We ran DFT (r2SCAN) on amorphous HfSiO4 with a crystalline MoC overlayer, with 2 O/nm² at the interface (remark: a learned potential made the glass) and found that its work function of the parted electrode is 5.057 eV and its unrelaxed work of separation is 1.657 J/m².

When Ga2AsSb (001) covered by Ru2Si is calculated with DFT (r2SCAN), the interface energy is 0.71 J/m².

We ran hybrid DFT (HSE06) on oxygen in an interstitial site at the sevenfold interface of a CoSi2(001) film on Si(001) (1.69×10¹⁴ atoms/cm²) (remark: another sort of site lies lower; the contact is strongly strained; a lone dopant may differ; an idealized interface; the same calculation in r2SCAN failed its lab check) and found that its segregation energy (from the interior of Si) is -0.36 eV, its segregation energy (from the interior of CoSi2) is -1.51 eV and its partition energy (inside CoSi2 less inside Si) is 1.15 eV.

We ran r2SCAN+rVV10 on a film of TiN (100) [Fm-3m] on Ba4As2O (001) [I4/mmm] (remark: this method failed a lab check: work of separation) and found that its work of separation is 0.65 J/m².